First-principles data

At the r2SCAN+D3(BJ)+SOC level, SnZnAgNaS4 in I-4, No. 82 (remark: doubtful) shows a hole mass (harmonic mean over directions) of 0.619 m_e. According to PBEsol, InCs3Cl6 in R-3, No. 148 has a hole mass (harmonic mean over directions) of 2.798 m_e, an elastic constant C11 of 25.68 GPa, an elastic constant C12 of 14.84 GPa, an elastic constant C13 of 9.20 GPa, an elastic constant C33 of 16.51 GPa and an elastic constant C44 of 3.45 GPa. At the PBEsol level, InSrP in P3m1, No. 156 shows a hole mass (harmonic mean over directions) of 0.257 m_e, a shear modulus (Hill average) of 25.89 GPa, a Young's modulus (Hill average) of 64.50 GPa, an elastic constant C11 of 85.93 GPa and an elastic constant C12 of 23.31 GPa. At the PBEsol level, AuRbSeS2 in C2/c, No. 15 (remark: doubtful) shows a hole mass (harmonic mean over directions) of 0.705 m_e. At the SCAN+rVV10 level, Zn2HgBeMg2Te6 in C2, No. 5 shows a hole mass (harmonic mean over directions) of 0.295 m_e. According to r2SCAN+D3(BJ), YLaK2O4 in P2/m, No. 10 has a hole mass (harmonic mean over directions) of 1.199 m_e. At the PBEsol level, Cs2TaSBr5 in I4mm (remark: doubtful) shows a hole mass (harmonic mean over directions) of 1.433 m_e. According to r2SCAN, AgZnPO4 in I-4 (remark: doubtful) has a hole mass (harmonic mean over directions) of 4.244 m_e. At the vdW-DF3-opt2 level, Zn4MgSeTe4 in Imm2, No. 44 shows a hole mass (harmonic mean over directions) of 0.366 m_e. At the PBEsol level, MgP2 in Pna21, No. 33 shows a hole mass (harmonic mean over directions) of 0.789 m_e, a shear modulus (Hill average) of 21.49 GPa, a Young's modulus (Hill average) of 57.23 GPa, a Poisson's ratio (Hill average) of 0.331 and a longitudinal speed of sound in a polycrystal of 6.392 km/s. According to r2SCAN, ZrAgPO5 in C2/c, No. 15 (remark: doubtful) has a hole mass (harmonic mean over directions) of 6.580 m_e. According to HSE06, Ra4S3O in C2/m, No. 12 has a hole mass (harmonic mean over directions) of 0.525 m_e and an energy of mixing from RaO and RaS in the P63/mmc structure of 87.46 meV/atom.